Computed values

Crystal; Functional; Nearest surface Ru distance from adsorbate Al [Å]; Nearest-neighbour distance from adsorbate Al to surface Al [Å]; Nearest surface Ru distance from adsorbate H [Å]; Nearest surface Al distance from adsorbate H [Å]; Intramolecular Al–Cl bond length of the adsorbed species [Å]; Maximum Al-H bond length within the adsorbate [Å]
AlH3Cl adsorbate on the Al/Ru-terminated RuAl(110) facet; rev-vdW-DF2; 2.50; 2.67; 1.68; 1.80; 2.10; 2.00